Relaxed structures from a DFT study of a free-standing 0.91 nm thick (112) film of Al3Ti (I4/mmm); D022 structure, 4 atomic layers

They can include metastable forms, forms that only their symmetry keeps from distorting, and reference structures, such as a clean host or a free molecule. Many lattices were held, and may come from another functional.

A film (12 Al and 4 Ti atoms), relaxed in PBEsol:
16
Lattice="5.0601 0 0 0 5.4055 0 0 0 21.9" pbc="T T F"
Al 0.613 0 7.405
Al 3.253 1.396 7.514
Al 3.253 4.01 7.514
Ti 0.772 2.703 7.639
Ti 2.16 0 9.717
Al 4.715 1.353 9.795
Al 4.715 4.052 9.795
Al 2.223 2.703 9.867
Al 3.566 0 12.033
Al 1.075 1.35 12.105
Al 1.075 4.056 12.105
Ti 3.63 2.703 12.183
Ti 5.017 0 14.261
Al 2.536 1.307 14.386
Al 2.536 4.098 14.386
Al 0.117 2.703 14.495

A film (12 Al and 4 Ti atoms), relaxed in r2SCAN:
16
Lattice="5.0601 0 0 0 5.4055 0 0 0 21.9" pbc="T T F"
Al 0.601 0 7.404
Al 3.256 1.399 7.515
Al 3.256 4.007 7.515
Ti 0.769 2.703 7.625
Ti 2.155 0 9.72
Al 4.712 1.353 9.797
Al 4.712 4.053 9.797
Al 2.223 2.703 9.864
Al 3.567 0 12.036
Al 1.077 1.35 12.103
Al 1.077 4.055 12.103
Ti 3.634 2.703 12.18
Ti 5.02 0 14.275
Al 2.534 1.304 14.385
Al 2.534 4.102 14.385
Al 0.128 2.703 14.496

A film (12 Al and 4 Ti atoms, net moment 1.3 μB), relaxed in r2SCAN:
16
Lattice="5.0601 0 0 0 5.4055 0 0 0 21.9" pbc="T T F"
Al 0.57 0 7.431
Al 3.247 1.397 7.522
Al 3.247 4.009 7.522
Ti 0.758 2.703 7.615
Ti 2.155 0 9.723
Al 4.708 1.353 9.805
Al 4.708 4.052 9.805
Al 2.213 2.703 9.861
Al 3.576 0 12.039
Al 1.081 1.349 12.095
Al 1.081 4.056 12.095
Ti 3.635 2.703 12.177
Ti 5.031 0 14.285
Al 2.543 1.306 14.378
Al 2.543 4.1 14.378
Al 0.16 2.703 14.469
